Calculated properties

- a-In-Ga-O (cation ratio In:Ga = 1:5), H atom (neighbours Ga at 1.88 Å (which has 3 O), In at 2.38 Å (5 O); nearest O at 2.54 and 2.55 Å; H at 0.936 Å) at an O vacancy holding two H (charge +1; as H2; the missing O was bonded to 1 In and 2 Ga; nearest metals Ga at 1.9 Å, Ga at 2.2 Å, In at 2.4 Å, Ga at 3.3 Å and Ga at 3.6 Å): LAK on r2SCAN geometries (remark: not checked against measurements; a learned potential made the glass; this form is never the stable one in HSE06) ¹H a_iso 279 MHz, smallest-magnitude principal value of the ¹H hyperfine tensor 268 MHz, ¹H hyperfine interaction along the principal axis of second-strongest coupling 272 MHz, strongest principal hyperfine coupling to the hydrogen-1 nucleus 296 MHz
- InGaZnO₄ in the amorphous phase, H atom (neighbours In at 1.81 Å (which has 4 O), In at 1.98 Å (3 O); nearest O at 2.94 and 3.11 Å) at an O vacancy holding one H (charge 0; as H on metal; the missing O was bonded to 2 In and 1 Zn; nearest metals In at 1.9 Å, In at 2.2 Å, Zn at 2.4 Å, Ga at 3.4 Å and Ga at 3.6 Å): r2SCAN (remark: not checked against measurements; a learned potential made the glass; it may ionize in a larger cell; this form is never the stable one in HSE06) ¹H a_iso 41.7 MHz, smallest-magnitude principal value of the ¹H hyperfine tensor 33.6 MHz, ¹H hyperfine interaction along the principal axis of second-strongest coupling 34.3 MHz, strongest principal hyperfine coupling to the hydrogen-1 nucleus 57.1 MHz
- amorphous Ga-Zn oxide (Ga:Zn = 2:1), H that isn't a hydroxyl's at interstitial H (charge 0; with a neutral H atom or a hole on O): LAK on r2SCAN geometries (remark: a learned potential made the glass; such forms are almost never the stable ones; some sites aren't minima in HSE06) ¹H hyperfine Fermi contact term (4-site average) 799 MHz, ¹H isotropic hyperfine coupling a_iso (lowest of 4 sites) 424 MHz, isotropic part of the ¹H hyperfine tensor (highest value among 4 sites) 953 MHz, standard deviation (1σ) of the ¹H isotropic hyperfine coupling constant over 4 sites 252 MHz
- a-Ga-Zn-O (cation ratio Ga:Zn = 5:1), H atom (neighbours Ga at 1.59 Å (which has 3 O), Ga at 1.86 Å (3 O); nearest O at 2.35 and 2.47 Å) at an O vacancy holding one H (charge 0; as H on metal; the missing O was bonded to 3 Ga; nearest metals Ga at 1.8 Å, Ga at 1.9 Å, Ga at 2.3 Å, Ga at 2.9 Å and Ga at 3.3 Å): r2SCAN (remark: not checked against measurements; a learned potential made the glass; this form is never the stable one in HSE06) ¹H a_iso -1.1 MHz, smallest-magnitude principal value of the ¹H hyperfine tensor 1.5 MHz, ¹H hyperfine interaction along the principal axis of second-strongest coupling -2.2 MHz, strongest principal hyperfine coupling to the hydrogen-1 nucleus -2.7 MHz
- amorphous In-Ga-Zn oxide (In:Ga:Zn = 5:1:6), H atom (neighbours In at 1.80 Å (which has 4 O), In at 2.22 Å (5 O); nearest O at 2.63 and 2.67 Å) at an O vacancy holding one H (charge 0; as H on metal; the missing O was bonded to 3 In and 1 Ga; nearest metals In at 2.2 Å, Ga at 2.5 Å, In at 2.7 Å, In at 2.9 Å and Zn at 3.4 Å): r2SCAN (remark: not checked against measurements; a learned potential made the glass; it may ionize in a larger cell; this form is never the stable one in HSE06) ¹H a_iso 11 MHz, smallest-magnitude principal value of the ¹H hyperfine tensor 10.4 MHz, ¹H hyperfine interaction along the principal axis of second-strongest coupling 10.5 MHz, strongest principal hyperfine coupling to the hydrogen-1 nucleus 12.0 MHz
- amorphous In-Ga-Zn-O (In:Ga:Zn = 1:1:2), H atom (neighbours Zn at 1.83 Å (which has 3 O), In at 1.88 Å (5 O); nearest O at 2.58 and 2.62 Å) at an O vacancy holding one H (charge 0; as H on metal; the missing O was bonded to 2 In and 2 Zn; nearest metals In at 1.9 Å, Zn at 2.0 Å, Zn at 2.2 Å, In at 2.7 Å and Zn at 3.5 Å): LAK on r2SCAN geometries (remark: not checked against measurements; a learned potential made the glass; this form is never the stable one in HSE06) ¹H a_iso 63.6 MHz, smallest-magnitude principal value of the ¹H hyperfine tensor 60.1 MHz, ¹H hyperfine interaction along the principal axis of second-strongest coupling 61.3 MHz, strongest principal hyperfine coupling to the hydrogen-1 nucleus 69.3 MHz
- a-In-Zn-O (cation ratio In:Zn = 1:2), H atom (neighbours Zn at 1.68 Å (which has 4 O), In at 2.39 Å (5 O); nearest O at 2.44 and 2.60 Å) with the most spin in its sphere at interstitial H (charge 0; as H on metal; nearest metals Zn at 1.7 Å, In at 2.4 Å, Zn at 2.8 Å, In at 2.9 Å and Zn at 3.1 Å): HSE06 on r2SCAN geometries (remark: a learned potential made the glass; the structure isn't a minimum in HSE06; this form is never the stable one in HSE06) ¹H a_iso 847 MHz, smallest-magnitude principal value of the ¹H hyperfine tensor 845 MHz, ¹H hyperfine interaction along the principal axis of second-strongest coupling 847 MHz, strongest principal hyperfine coupling to the hydrogen-1 nucleus 850 MHz
- amorphous In-Ga-Zn oxide (In:Ga:Zn = 1:3:2), H atom (neighbours Zn at 1.60 Å (which has 3 O), Ga at 1.95 Å (4 O); nearest O at 2.46 and 2.52 Å) at an O vacancy holding one H (charge 0; as H on metal; the missing O was bonded to 2 Ga and 1 Zn; nearest metals Ga at 1.9 Å, Zn at 1.9 Å, Ga at 2.5 Å, Ga at 3.2 Å and In at 3.4 Å): LAK on r2SCAN geometries (remark: not checked against measurements; a learned potential made the glass; this form is never the stable one in HSE06) ¹H a_iso 9 MHz, smallest-magnitude principal value of the ¹H hyperfine tensor 7.7 MHz, ¹H hyperfine interaction along the principal axis of second-strongest coupling 8.2 MHz, strongest principal hyperfine coupling to the hydrogen-1 nucleus 10.9 MHz
- amorphous In-Ga-Zn-O (In:Ga:Zn = 3:1:2), H atom (neighbours Zn at 1.90 Å (which has 4 O), In at 2.08 Å (5 O), In at 2.44 Å (5 O); nearest O at 2.27 and 2.30 Å) with the most spin in its sphere at interstitial H (charge 0; as H on metal; nearest metals Zn at 1.9 Å, In at 2.1 Å, In at 2.4 Å, Zn at 2.8 Å and In at 3.3 Å): LAK on r2SCAN geometries (remark: a learned potential made the glass; the structure isn't a minimum in HSE06; this form is never the stable one in HSE06) ¹H a_iso 736 MHz, smallest-magnitude principal value of the ¹H hyperfine tensor 733 MHz, ¹H hyperfine interaction along the principal axis of second-strongest coupling 737 MHz, strongest principal hyperfine coupling to the hydrogen-1 nucleus 739 MHz
- amorphous In-Ga-Zn-O (In:Ga:Zn = 1:1:4), H that isn't a hydroxyl's at an O vacancy holding one H (charge 0; with one electron trapped on metals): r2SCAN (remark: not checked against measurements; a learned potential made the glass; such forms are almost never the stable ones; some sites may ionize in a larger cell) ¹H hyperfine Fermi contact term (4-site average) 58 MHz, ¹H isotropic hyperfine coupling a_iso (lowest of 4 sites) 6 MHz, isotropic part of the ¹H hyperfine tensor (highest value among 4 sites) 124 MHz, standard deviation (1σ) of the ¹H isotropic hyperfine coupling constant over 4 sites 54 MHz
- amorphous Ga-Zn oxide (Ga:Zn = 1:2), H atom (neighbours Zn at 1.85 Å (which has 4 O), Zn at 1.86 Å (4 O); nearest O at 2.37 and 2.47 Å) with the most spin in its sphere at interstitial H (charge 0; as H on metal; nearest metals Zn at 1.9 Å, Zn at 1.9 Å, Zn at 2.8 Å, Ga at 2.9 Å and Ga at 3.4 Å): r2SCAN (remark: a learned potential made the glass; the structure isn't a minimum in HSE06; this form is never the stable one in HSE06) ¹H a_iso 910 MHz, smallest-magnitude principal value of the ¹H hyperfine tensor 908 MHz, ¹H hyperfine interaction along the principal axis of second-strongest coupling 909 MHz, strongest principal hyperfine coupling to the hydrogen-1 nucleus 913 MHz
- a-Ga-Zn-O (cation ratio Ga:Zn = 1:1), H atom (neighbours Ga at 1.60 Å (which has 3 O), Zn at 2.03 Å (4 O); nearest O at 2.52 and 2.71 Å) at an O vacancy holding one H (charge 0; as H on metal; the missing O was bonded to 2 Ga and 1 Zn; nearest metals Zn at 1.9 Å, Ga at 1.9 Å, Ga at 2.3 Å, Zn at 3.3 Å and Ga at 3.3 Å): LAK on r2SCAN geometries (remark: not checked against measurements; a learned potential made the glass; this form is never the stable one in HSE06) ¹H a_iso 10.4 MHz, smallest-magnitude principal value of the ¹H hyperfine tensor 9.2 MHz, ¹H hyperfine interaction along the principal axis of second-strongest coupling 9.8 MHz, strongest principal hyperfine coupling to the hydrogen-1 nucleus 12.2 MHz